{"compound": "Ca2ScTaO6", "space_group": "R-3, No. 148", "method": "SevenNet-0 (machine-learned potential)", "Voigt–Reuss–Hill shear modulus [GPa]": 51.20, "isotropic Young's modulus in the Voigt–Reuss–Hill (VRH) scheme [GPa]": 137.6, "c11 [GPa]": 279.2, "c12 [GPa]": 122.3, "c13 [GPa]": 83.23, "c33 [GPa]": 209.1}
{"compound": "Au2AgSn2", "space_group": "P-3m1, No. 164", "system": "cell parameters taken from Pd2AgSn2", "method": "r²SCAN", "mean NN distance [angstrom]": 2.718, "average Au-site bond length (8 nearest neighbors) [angstrom]": 2.764}
{"compound": "B4 MgSe", "system": "+2.4% equibiaxial strain in (11-20)", "method": "HSE", "computed band-gap energy [eV]": 3.4, "measured": "unstrained MgSe (zinc blende, F-43m): band gap 4.05 eV (300 K)"}
{"compound": "Cu2CdO4", "space_group": "I41/amd, No. 141", "method": "GGA-PBEsol", "remark": "doubtful", "average high-frequency dielectric constant": 8.264, "orientationally averaged refractive index in the long-wavelength limit": 2.875}